Simulation summary

Compound  Symmetry  Method  Mean electron mass [m_e]
Pb3ZrTi2O9  P-3m1  r²SCAN+rVV10  0.69